DFT results

DFT-r2SCAN gives Cu2PdAlSe4 (copper palladium aluminum selenide) in I-42m a states at the Fermi level per eV per atom of its element (Cu 3d) of 0.36, a states at the Fermi level per eV per atom of its element (Pd 4d) of 1.18, a states at the Fermi level per eV per atom of its element (Al 3p) of 0.081 and a states at the Fermi level per eV per atom of its element (Se 4p) of 0.58.

r²SCAN+rVV10 gives CaScTe2 (calcium scandium telluride) in R-3m a states at the Fermi level of 0.56 per eV per atom.

r²SCAN+rVV10 gives EuCd2As2 (europium cadmium arsenide) in P-3m1 an elastic constant (C11) of 111 GPa, an elastic constant (C12) of 37.0 GPa, an elastic constant (C13) of 34.0 GPa, an elastic constant (C33) of 87.0 GPa, an elastic constant (C44) of 30.0 GPa and an elastic constant (C14) of 3.8 GPa.

DFT-r2SCAN gives Ba2AuAl6Si4 (barium gold aluminum silicide) in R-3m a mean Bader charge (Ba) of 1.23 e, a mean Bader charge (Au) of -3.71 e, a mean Bader charge (Al) of 1.80 e and a mean Bader charge (Si) of -2.39 e.

r²SCAN+U predicts that CuCo2O4 (copper cobalt oxide) in I41/amd has a magnetisation of 0.18 T.

DFT-r2SCAN predicts that intermetallic Hf2AuZn2 in P4/mbm has a field gradient Vzz (Hf) of -21.5 ×10²¹ V/m², a field gradient's asymmetry (Hf) of 0.18, a quadrupole coupling size (Hf) of 1748 MHz, a highest NQR line (Hf) of 373 MHz, a field gradient Vzz (Zn) of -2.26 ×10²¹ V/m² and a field gradient's asymmetry (Zn) of 0.60.

r²SCAN+rVV10 predicts that Rb2Te3 in Immm has a mean electron mass of 0.25 electron masses.

DFT-r2SCAN gives intermetallic La2PdIn8 in P4/mmm a states at the Fermi level per eV per atom of its element (La 5d) of 0.55, a states at the Fermi level per eV per atom of its element (La 4f) of 0.14, a states at the Fermi level per eV per atom of its element (Pd 4d) of 0.21, a states at the Fermi level per eV per atom of its element (In 5s) of 0.080 and a states at the Fermi level per eV per atom of its element (In 5p) of 0.29.

r²SCAN shifted to the HSE06 gap gives Ba3ZnPtO6 in R-3c a refractive index at 589 nm (across c) of 2.13 and a refractive index at 589 nm (along c) of 2.23.

r²SCAN+U gives Sr4CmTi5O15 in C2/m a states at the Fermi level of 0.14 per eV per atom.

DFT-r2SCAN gives La2YRhO6 (lanthanum yttrium rhodium oxide) in P21/c an elastic constant (C11) of 244 GPa, an elastic constant (C12) of 164 GPa, an elastic constant (C13) of 110 GPa, an elastic constant (C22) of 241 GPa, an elastic constant (C23) of 107 GPa and an elastic constant (C33) of 275 GPa.

DFT-r2SCAN predicts that intermetallic YPt5Al in P4/mmm has a bulk modulus of 183 GPa.